| Crystal | Space group | System | Functional | Result |
|---|---|---|---|---|
| TiRu2Ge | Fm-3m | +3.6% shear strain between [110] and [001] | DFT-PBEsol | density of states within about 0.2 eV of the Fermi level 0.048 states/eV per atom; energy relative to the unstrained cell 6.645 meV/atom; shear stress 4.337 GPa |
| ScVN₂ | R3̄m, No. 166 | lattice fixed to that of ScTiN₂ | DFT-HSE06 | density of states within about 0.2 eV of the Fermi level 0.340 states/eV per atom; mean Fermi velocity 4.403 10⁵ m/s |
| Pb₂ZnSe₂Te | P3̄m1, No. 164 | - | WC | density of states within about 0.2 eV of the Fermi level 0.032 states/eV per atom |
| FeCd₂Ag | P4/mmm, No. 123 | +2% equibiaxial strain in (001) | r2SCAN-L | density of states within about 0.2 eV of the Fermi level 0.547 states/eV per atom; mean Fermi velocity 5.403 10⁵ m/s; spin polarisation near the Fermi level -42.27 %; largest spin moment on one atom 2.810 μB; mean in-plane stress, positive in tension 1.359 GPa |
| CoNiSi₂ | P4mm, No. 99 | lattice fixed to that of PtNiSi₂ | PBEsol+SOC | density of states within about 0.2 eV of the Fermi level 0.615 states/eV per atom; largest spin moment on one atom 0.339 μB; largest orbital moment on one atom, in size 0.031 μB |
| B19 TiPt | - | +4.5% [001] uniaxial strain, lateral dimensions fixed | LAK | density of states within about 0.2 eV of the Fermi level 0.882 states/eV per atom; mean Fermi velocity 3.548 10⁵ m/s; energy relative to the unstrained cell 28.51 meV/atom; uniaxial stress, positive in tension 12.10 GPa |
| Sr₂AuZn | R3m, No. 160 | - | DFT (LDA) | density of states within about 0.2 eV of the Fermi level 0.727 states/eV per atom; mean Fermi velocity 4.690 10⁵ m/s |
| MgCo | P4/mmm, No. 123 | - | HSEsol | density of states within about 0.2 eV of the Fermi level 0.448 states/eV per atom; spin polarisation near the Fermi level -36.85 %; largest spin moment on one atom 1.743 μB |